Simulation summary

indium monosulfide [F-43m], at p = 1.5 GPa
functional: MACE-MPA-0 (machine-learned potential)
enthalpy difference with respect to the I4/mmm structure: 247.3 meV/atom

mercurous iodide [Pm-3m], at p = 0.5 GPa
functional: RPA@r2SCAN
enthalpy difference with respect to the I4/mmm structure: 293.9 meV/atom